1. ZnInGaO4 (R3m), Mg on In's site, with the pure elements as reservoirs: HSE06 hybrid DFT (remark: not checked against measurements) E_form (EF at midgap) -0.68 eV, thermodynamically stable charge state at EF = E_VBM + Eg/2 -1 e, formation energy in the +1 charge state with the Fermi level at the valence band maximum -0.12 eV, formation energy in the -1 charge state with the Fermi level at the valence band maximum 0.83 eV
2. 3C-SiC (F-43m), B on C's site next to P on Si's site, in its lowest form at each charge: HSE06 hybrid DFT (remark: not checked against measurements) change in defect formation energy at -1.5% volumetric strain under hydrostatic deformation, charge state 0 52 meV, change in defect formation energy at +1.5% volumetric strain under hydrostatic deformation, charge state 0 -52 meV, E_f(ε) − E_f(0) for charge state q = 0, biaxial strain ε = -2% in the (001) plane, most favorable orientation 92 meV, E_f(ε) − E_f(0) for charge state q = 0, biaxial strain ε = +2% in the (001) plane, most favorable orientation -90 meV, formation enthalpy change of the defect in charge state 0 with uniaxial loading along [110] to -1% strain, preferred orientation 23 meV, formation enthalpy change of the defect in charge state 0 with uniaxial loading along [110] to +1% strain, preferred orientation -25 meV
3. C diffusion toward the bulk at the Ru(0001) surface, 1.7 C atoms/nm², from its most stable site on the surface to that up to 2.15 Å deep: rev-vdW-DF2 overall activation energy (no ZPE) 1.62 eV, ZPE-corrected barrier minus uncorrected barrier 0 eV, attempt frequency at 300 °C 6.5e+12 s⁻¹
4. decomposition of surface-bound CO2 to surface-bound CO and oxygen adatom on W(110): RPBE//rev-vdW-DF2 reaction barrier measured from the adsorbed reactant 0.16 eV, transition-state energy referenced to the vapor-phase reactant -0.55 eV
5. GaAs (F-43m), P on As's site at the extrinsic stacking fault on (111), charge 0: HSE06 on r2SCAN geometries (VASP) (remark: not checked against measurements) E_seg at the site nearest the fault plane, negative for binding -0.001 eV
6. amorphous indium gallium zinc oxide with an atomic ratio of In:Ga:Zn = 2:1:1, In atom (bonded to 6 O; 3.97 Å from the defect) at interstitial H (charge +1; as a hydroxyl; nearest metals In at 2.6 Å, Ga at 2.6 Å, In at 2.6 Å, Ga at 2.6 Å and In at 2.9 Å): r2SCAN meta-GGA (remark: not checked against measurements; a learned potential made the glass; includes a lasting rearrangement of the glass; without the cell's charged background, about 0.2 eV higher per unit of positive charge; with the core hole its sign may differ) initial-state indium 1s core-electron binding energy minus its mean value in the film without defects 0.28 eV, In 1s binding energy shift in the initial-state approximation, relative to the same atom without the defect 0.23 eV
7. bare InN(11-20), reaction Zn (adatom) + In (top layer) → Zn (top layer) + In (adatom) (an adatom's exchange into the top layer), 1.40 nm² cell: transition-state theory on rev-vdW-DF2//r2SCAN+rVV10 (remark: not checked against measurements) lg(k/s⁻¹) at 400 °C 3.7, lg(k/s⁻¹) at 550 °C 5.3, lg(k/s⁻¹) at 700 °C 6.5
8. orthorhombic (Pca2_1) Hf0.5Zr0.5O2(111) ferroelectric capacitor with Ru(0001) electrodes at zero bias, 6 cation planes thick, ordered alloy, at +1% biaxial strain, hcp Ru strained to fit the film, abrupt single-domain model, polarization counted from cubic fluorite: PBEsol with a finer k-mesh on r2SCAN+rVV10 geometries (remark: the same calculation in HSE06 missed its lab check) electron barrier height for polarization directed away from the interface 1.56 eV, conduction-band offset from the electrode Fermi level (P toward the interface) 1.74 eV, hole barrier Φh at the interface with negative bound polarization charge 2.42 eV, hole barrier height for polarization directed toward the interface 2.24 eV
9. hydroxylated monoclinic HfO2(-111) surface (2.3 terminal OH/nm², 2.3 bridging OH/nm²), surface Hf atom (bonded to 6 O and H; 1.6 Å below the adsorbate-free surface's top heavy atom) beside intact adsorbed SiHMe3, coverage 0.76 per nm²: HSE06 ΔSCF on r2SCAN+rVV10 geometries (remark: its lab check passed, but had no case like this; less sure for a transition metal in a compound) Hf 4f7/2 binding energy shift relative to the substrate peak 0.22 eV
10. non-crystalline In-Zn oxide of metal composition In:Zn = 2:1, O atom (bonded to 3 In and 1 Zn; 3.74 Å from the defect) at an O vacancy holding two H (charge +2; as one H on metal and a hydroxyl; the missing O was bonded to 2 In and 2 Zn; nearest metals In at 2.0 Å, Zn at 2.1 Å, In at 2.7 Å, Zn at 3.3 Å and Zn at 3.4 Å): HSE06 on r2SCAN geometries (remark: such values missed their lab check; a learned potential made the glass) ¹⁷O QCC (C_Q) 2.86 MHz
11. amorphous indium gallium zinc oxide with an atomic ratio of In:Ga:Zn = 1:3:2, O atom (neighbours Ga at 1.86 Å (which has 5 O), Ga at 1.87 Å (4 O), In at 2.18 Å (5 O)), defect-free, quenched sample 3, 1 eV broadening, energy scale calibrated to ZnO's measured peak: r2SCAN with half a core hole (remark: such values missed their lab check; a learned potential made the glass) X-ray absorption onset E_onset at the O K edge (0.25 Mb criterion) 531.84 eV, centroid energy of the O K-edge absorption spectrum between 528 and 548 eV 539.01 eV, O K-edge XAS peak position (1st of 4 peaks) 535.8 eV, O K-edge photoabsorption peak location (no. 2 of 4) 538.4 eV, O K-edge absorption peak energy (3rd of 4 peaks) 541.5 eV, energy of the 4th of 4 peaks in the oxygen K-edge X-ray absorption spectrum 546.7 eV
12. a 5-atom Co cluster on bare GaN(10-10), lowest heaped or upright form: r2SCAN+rVV10 shortest Co-Co distance in the cluster 2.24 Å, shortest adsorbate–N(surface) distance 1.93 Å, sum of the Bader charges of the cluster atoms 1.04 e, net Hirshfeld spin moment of the cluster 10.6 μB, cluster–substrate binding energy excluding the relaxation of the detached cluster (positive = bound) 8.16 eV
13. Ta((CH3)3CN)(HN(CH3)2)(N(CH3)2)N adsorbed on N-terminated ε-TaN(10-11): r2SCAN+rVV10//rev-vdW-DF2 (remark: the same calculation in rev-vdW-DF2 missed its lab check) ΔE_form (ref. Ta(s), CH4(g), NH3(g), H2(g)) 1.47 eV
14. cubic Y2O3 (Ia-3), Si on Y's site, on the 24d site with 6 O neighbours at a mean 2.28 Å: r2SCAN meta-GGA (remark: this charge state isn't settled) Bader charge on Si for defect charge state q = +1 3.28 e, Bader charge on Si for defect charge state q = -2 1.07 e
15. quartz (SiO2) (P3_221), C_{O} defect, net spin 1 μB at charge +1 and 2 μB at charge 0, in a metastable form at charge +1: DD-r2SCAN (remark: one charge is never the lowest (negative U); such values missed their lab check) vertical photoluminescence energy for electron capture at charge +1 6.34 eV, vertical defect-to-conduction-band transition energy, initial charge 0 8.94 eV, vertical photoluminescence energy for hole capture at charge 0 1.64 eV, vertical optical transition energy for hole ionization at q = +1 4.24 eV
16. reaction Ru(cyclo[CH2CHCHCHCHCH])* → Ru* + cyclo[CH2CHCHCHCHCH]* on Ru/Si-terminated CsCl-type RuSi(110): rev-vdW-DF2 (remark: this method missed its lab check; a much lower path may exist; DFT didn't follow the whole path) reaction barrier measured from the adsorbed reactant 1.92 eV